Computed values

non-crystalline InGaZnO4 formed by cooling at 270 kelvin per picosecond, O atom (bonded to 2 In, 1 Ga and 1 Zn; 2.93 Å from the defect) at an O vacancy (charge +2; the missing O was bonded to 1 In, 1 Ga and 2 Zn; nearest metals Ga at 2.2 Å, In at 2.4 Å, Zn at 2.7 Å, Zn at 2.9 Å and Ga at 3.3 Å) by LAK on r2SCAN geometries (remark: such values missed their lab check; a learned potential made the glass; the sign means little, as η is near 1) → ¹⁷O quadrupole coupling constant (C_Q) 4.05 MHz